1. YMgZn$_4$ (P6/mmm): r2SCAN electric field gradient V$_{zz}$ at Zn 4.24 ×10²¹ V/m², η of the EFG at Zn 0.00, Zn quadrupolar coupling constant C$_Q$ (absolute value) 12.5 MHz, highest-frequency Zn NQR line 3.75 MHz
2. Y2ZrInC (P4/mmm): r2SCAN electric field gradient V$_{zz}$ at In -4.86 ×10²¹ V/m², η of the EFG at In 0.00, In quadrupolar coupling constant C$_Q$ (absolute value) 90.8 MHz, highest-frequency In NQR line 15.1 MHz, electric field gradient V$_{zz}$ at C -0.82 ×10²¹ V/m², η of the EFG at C 0.00